Simulation summary

| Compound | System | Theory | Remark | Apparent activation energy relative to the separated reactants [eV] | Surface reaction barrier starting from the adsorbed state [eV] | Shift of the transition-state energy by the inhibitor, inhibited less uninhibited surface, each at its best site [eV] |
|---|---|---|---|---|---|---|
| amorphous HfO₂ surface bearing 6.7 OH groups per nm² | reaction O-H* + LaCp3 → O-La(C5H5)2* + CpH (LaCp3 = tris(cyclopentadienyl)lanthanum) at a full inhibitor layer of aniline (bound by aniline + OH* → C6H6N* + H2O; 4.2 per nm²), less one molecule per cell,, 1.19 nm² of surface per supercell | HSE06-D3(BJ)//r²SCAN+rVV10 | not checked against measurements; a surface atom is drawn up, over an unknown barrier; an unconfirmed saddle; one patch of a glass that a learned potential made | 1.11 | 2.25 | 2.45 |